Computed values

| formula | space group | functional | spectral bandwidth of optical hyperbolicity [eV] | chroma in the L*a*b* color space | L* | CIELAB a* | CIELAB yellow-blue coordinate b* | minimum principal-axis plasma energy ħω_p,min [eV] |
|---|---|---|---|---|---|---|---|---|
| Pd3Se2 | R32 | DFT (r2SCAN) | 0.00 | 7 | 82 | -2 | 7 | 3.38 |
| Zr3Te2 | I4/mmm | DFT (r2SCAN) | 0.00 | 5 | 70 | -2 | -4 | 1.35 |
| Zr6MgO12 | R-3 | r2SCAN+rVV10 | 0.00 | 12 | 33 | 8 | -9 | 0.82 |
| La3Ge7 | Cmmm | DFT (r2SCAN) | 0.00 | 5 | 80 | 4 | 3 | 2.27 |